Calculated properties

| compound | system | theory | remark | C 1s BE (vs. E_vac of the adsorbate-free surface, one-point calibration to experiment) [eV] |
|---|---|---|---|---|
| hydroxylated monoclinic HfO2(-111), with 2.3 terminal OH, 2.3 bridging OH and 2.3 H2O per nm² | C atom (in C9H21O3Ti; bonded to H, O and 2 C; one of 3 alike) of the adsorbed product of the step O-H* + Ti(OiPr)4 → O-Ti(OiPr)3* + iPrOH, coverage 0.76 per nm² | HSE06 ΔSCF on r²SCAN+rVV10 geometries | its lab check passed, but had no case like this; the product may have lower forms | 291.11 |